Simulation summary

Q: What does r2SCAN give for WCo6Al [#225]?
A: The magnetic moment per atom is 0.00 μB/atom.

Task: estimate the r2SCAN+U result for K7CuTa8O24 [#99].
Answer: magnetic moment per atom 0.00 μB/atom